| Compound | Theory | Remark | Electron barrier [eV] | Hole barrier [eV] |
|---|---|---|---|---|
| platinum(110)/rubidium iodate (11-20) Schottky contact | r2SCAN+rVV10 with HSE06 band edges | this method failed a lab check: a barrier's change between two metals on one substrate | 1.22 | 2.37 |
| P-3m1 TiTe2(0001) on Fm-3m Mg2Ge(111) | r2SCAN+rVV10 with HSE06 band edges | this method failed a lab check: a barrier's change between two metals on one substrate | 0.477 | -0.0555 |
| Pm-3n Mo3Ga(111) on Fd-3m Ge(111) | r2SCAN+rVV10 with HSE06 band edges | this method failed a lab check: a barrier's change between two metals on one substrate | 0.531 | 0.140 |
| tungsten carbide (10-11)/yttrium orthosilicate (20-1) Schottky contact, coincidence cell 2 | r2SCAN+rVV10 with HSE06 band edges | this method failed a lab check: a barrier's change between two metals on one substrate | 2.07 | 4.49 |
| yttrium hexaboride (110)/potassium trisulfide (100) Schottky contact | r2SCAN+rVV10 with HSE06 band edges | this method failed a lab check: a barrier's change between two metals on one substrate | 0.283 | 2.08 |
| magnesium(0001)/aluminum fluoride (0001) Schottky contact | r2SCAN+rVV10 with HSE06 band edges | this method failed a lab check: a barrier's change between two metals on one substrate | 2.59 | 8.15 |
| 1L-MoS2 on a rhenium(0001) electrode | r2SCAN+rVV10 with HSE06 band edges | this method failed a lab check: a barrier's change between two contacts, against spectra | 0.580 | 1.50 |
| P-3m1 TiSe2(0001) on P63mc AlN(0001)A | r2SCAN+rVV10 with HSE06 band edges | this method failed a lab check: a barrier's change between two metals on one substrate | 1.40 | 4.24 |
| vanadium nitride (100)/cubic cadmium sulfide (100) Schottky contact | r2SCAN+rVV10 with HSE06 band edges | this method failed a lab check: a barrier's change between two metals on one substrate | -0.118 | 2.23 |
| Cmcm NbB(111) on R3m InSe(0001) | r2SCAN+rVV10 with HSE06 band edges | this method failed a lab check: a barrier's change between two metals on one substrate | 0.543 | 0.581 |
| YAg(100)/ruthenium disulfide (100) Schottky contact | r2SCAN+rVV10 with HSE06 band edges | this method failed a lab check: a barrier's change between two metals on one substrate | 0.207 | 1.54 |
| Gd3Si5 on AlGaSb2(001) | r2SCAN with HSE06 band edges | this method failed a lab check: a barrier's change between two contacts on one III–V crystal; this method failed a lab check: a barrier's change between two nitrides or other such compounds on Si or Ge; 4f levels left out | 0.329 | 0.519 |